Calculated properties

With r2SCAN+rVV10, we obtain for ScAgCd [I4mm] a plasma frequency along a of 3.14 eV, a plasma frequency along b of 3.14 eV, a plasma frequency along c of 2.27 eV and a highest plasma frequency of any direction of 3.14 eV.